Calculated properties

r2SCAN+rVV10 run on Bi2WO7 (space group C2) finished: formation energy per atom = -1.65 eV per atom
r2SCAN+U run on CeVF6 (space group C2/m) finished: formation energy per atom = -3.76 eV per atom
DFT (r2SCAN) run on K5CdP2I (space group P63/mmc, no. 194) finished: formation energy per atom = -0.72 eV per atom
DFT (r2SCAN) run on CoMnFeCrN4 (space group I-4) finished: formation energy per atom = -0.35 eV per atom
DFT (r2SCAN) run on HfFeNi4 (space group F-43m, no. 216) finished: formation energy per atom = -0.28 eV per atom
DFT (r2SCAN) run on CuGeC (space group C2, no. 5) finished: formation energy per atom = 0.09 eV per atom
DFT (r2SCAN) run on RbNdTa2O6 (space group P1, no. 1) finished: formation energy per atom = -2.98 eV per atom
DFT (r2SCAN) run on Ag3Ge2 (space group Imma) finished: formation energy per atom = 0.02 eV per atom
DFT (r2SCAN) run on Mn3Pd (space group R-3m, no. 166) finished: formation energy per atom = -0.25 eV per atom
DFT (r2SCAN) run on Co2Zr2TaN5 (space group Cm) finished: formation energy per atom = -1.09 eV per atom
DFT (r2SCAN) run on Tl4TiO4 (space group I-4, no. 82) finished: formation energy per atom = -1.58 eV per atom
DFT (r2SCAN) run on Ti4Nb2Mn6In (space group R-3m) finished: formation energy per atom = -0.06 eV per atom
DFT (r2SCAN) run on ZnAl2SiN4 (space group Cmc21, no. 36) finished: formation energy per atom = -1.30 eV per atom
r2SCAN+rVV10 run on ordered SnSe0.125S0.875 (space group R3, no. 146) finished: formation energy per atom = -0.46 eV per atom
r2SCAN+U run on NiTiMoO6 (space group Cm, no. 8) finished: formation energy per atom = -2.15 eV per atom
DFT (r2SCAN) run on Y2PdGe3 (space group P6/mmm, no. 191) finished: formation energy per atom = -0.88 eV per atom